Computed values

tetragonal GeO2, substitutional Y impurity at the Ge site (Y_Ge), N_defect = 1e20 cm^-3, charge state -1, free-carrier scattering omitted
functional: HSE06 (partly with r2SCAN force constants) + T-matrix and Boltzmann transport
remark: the same calculation in r2SCAN missed its lab check on dopants that give free carriers; the defect's scattering is probably a little low
defect contribution to the mean phonon scattering rate at 1.5 THz: 47 ns⁻¹
defect contribution to the mean phonon scattering rate at 2 THz: 9.2 ns⁻¹
defect contribution to the mean phonon scattering rate at 3 THz: 13 ns⁻¹
defect contribution to the mean phonon scattering rate at 4 THz: 88 ns⁻¹
defect contribution to the mean phonon scattering rate at 6 THz: 100 ns⁻¹
defect contribution to the mean phonon scattering rate at 8 THz: 130 ns⁻¹

vitreous Ta2O5, one H2 molecule, at the bottleneck of one simulation cell, within a ring of 5 Ta and 5 O, centered 1.83 Å from the nearest atom of the unperturbed glass, shortest contact H···O 2.14 Å
functional: r2SCAN+rVV10
remark: not checked against measurements; a learned potential made the glass
permeation barrier (highest point on the lowest-barrier path through the glass, relative to the free gas): 0.28 eV
migration barrier from the lowest-energy site to the highest saddle point on the most favorable path through the glass: 0.42 eV
ZPE correction to the activation energy of permeation: 0.14 eV

transition state of the gas-phase ligand exchange Ir(acac)(CO)2 + SiH3N(CH3)2 → Ir(N(CH3)2)(CO)2 + SiH3OC(CH3)(CHC(CH3)(O)), singlet path, step 2 of 2; acac: acetylacetonate
functional: ωB97X-D3(BJ)
scissile Ir–O bond distance: 2.14 angstrom
Mayer bond order of the Ir–O bond broken in the reaction: 0.26
scissile Si–N bond distance: 3.08 angstrom
Mayer bond order of the Si–N bond broken in the reaction: 0.06
Ir-N internuclear distance for the bond formed in going from reactants to products: 2.03 angstrom
MBO(Ir–N) for the bond formed during the reaction: 0.61

orthorhombic Hf2Ni3Si4 (hafnium nickel silicide) (space group Cmce, no. 64), r²SCAN geometry, a < c < b setting
functional: LAK + Boltzmann transport with a constant mean free path
remark: the same calculation in r2SCAN missed its lab check; a component's sign depends on the scattering that is assumed; so anisotropic that a polycrystal's value can lie far from the mean
ordinary R_H (B ∥ a, B → 0, 295 K): 8.84 ×10⁻¹⁰ m³/C
ordinary R_H at 295 K (H ∥ b, low-field limit, negative if electron-like): 2.28 ×10⁻¹⁰ m³/C
weak-field ordinary Hall constant at 295 K for a c-axis field (positive if hole-like): -1.62 ×10⁻¹⁰ m³/C
ordinary Hall effect (OHE) coefficient averaged over orientations at 295 K (weak field, negative for electrons): 3.17 ×10⁻¹⁰ m³/C

O interstitial in an amorphous Ga-Zn mixed oxide (Ga:Zn = 1:2 by moles of metal), peroxide when q = 0, with d(O–Zn) = 1.92, 2.08 Å for one O, d(O–Ga) = 1.88 Å and d(O–Zn) = 2.03 Å for the other
functional: r2SCAN
remark: a learned potential made the glass; not checked against measurements, and a related check on crystals missed; one site in one model; includes a lasting rearrangement of the glass
transition level ε(0/-2) measured from the VBM: 0.17 eV

HfO2, polar orthorhombic phase (Pca21), epitaxial constraint: polar phase (101), biaxial strain -1%, orientation chosen by lowest energy for this phase
functional: r2SCAN+rVV10
effective coordination number of Hf: 6.8
mean bond length at Hf sites: 2.125 angstrom
effective coordination number of O: 3.4
mean bond length at O sites: 2.123 angstrom

β-Si3N4(0001) with 6.0 × 10¹⁴ cm⁻² OH and 6.0 × 10¹⁴ cm⁻² NH, reaction C4H12NSi* + H2O → C4H13NOSi + H* at a full inhibitor layer of bis(dimethylamino)dimethylsilane (bound by SiMe2(NMe2)2 + H* → SiC4H12N* + C2H7N; 2.0 per nm²), 1.50 nm² periodic slab, gas held at 10 Pa
functional: transition-state theory on r2SCAN+rVV10
remark: this method missed its lab check on layers' densities and losses; the slab has a lower form
log10(r_net / s⁻¹) per site at 150 °C, competing reactions neglected: -12.5
log10(r_net / s⁻¹) per site at 250 °C, competing reactions neglected: -10.2
log10(r_net / s⁻¹) per site at 350 °C, competing reactions neglected: -8.7
log10(r_net / s⁻¹) per site at 450 °C, competing reactions neglected: -7.6

[Y(H2O)8]³⁺(aq) + Cl⁻(aq) ⇌ [YCl(H2O)7]²⁺(aq) + H2O
functional: r2SCAN-D4/SMD//B3LYP-D4 with no outer waters
remark: the same calculation in ωB97M-V/SMD missed its lab check; the method's mean absolute error on like measurements is 8.8 log units
log₁₀ K_bind (25 °C): 6.1